1. gaseous W(CO)4(CNMe), name: tetracarbonyl(methyl isocyanide)tungsten: B2GP-PLYP-D3(BJ)//ωB97X-D3(BJ) (remark: not checked against measurements) IE_v 7.59 eV, adiabatic ionization energy 7.51 eV, vertical EA 1.33 eV, electron affinity (adiabatic) 1.67 eV, vertical electron detachment energy of the anion 2.08 eV
2. Al2O3 on Al0.25Ga0.75N(0001), Al atom (bonded to 3 O at 1.71 to 2.20 Å and 1 N at 1.90 Å; 2.5 Å from the defect's centre; 1.0 Å into the amorphous Al2O3 from the interface at the N face (000-1) of Al0.25Ga0.75N) at an O vacancy (charge +2; 1.1 Å into the amorphous Al2O3 from the interface at the N face (000-1) of Al0.25Ga0.75N) in a stack: HSE06 ΔSCF (remark: atoms' shifts narrowly missed their lab check; one small model of the interface; the glass has partly ordered; includes a wider rearrangement of the stack; the frozen core made Al's shifts 12% off in test molecules; includes this model's interface dipole; not converged with the cell's size) shift in the aluminum 2p core-electron binding energy from its mean inside the pristine Al0.25Ga0.75N 2.66 eV
3. cubic Al2Pd in Fm-3m, #225, r2SCAN-relaxed structure: r2SCAN with spin–orbit coupling ρλ at constant λ 7.92 ×10⁻¹⁶ Ω m²
4. aqueous cleavage of the Hf-O bond of Hf(OH)3-OAl(OH)2(H2O) (a cluster model of doped or mixed HfO2) by OH⁻, hydrolytic pathway, 1 M etchant, 3 added explicit waters: PBE0-D3(BJ)/SMD//B3LYP-D4 (remark: this method missed its lab check; the change with temperature is unreliable; the metal has fewer neighbors than in many solids, so may react far more easily than its film; the metal may hold too few waters; ωB97M-V's barriers on metals are below measured ones; forms with a further bridge, which can be much lower, were left out) common logarithm of the transition-state theory (TST) rate per bond per second in 1 molar etchant at 80 °C 7.0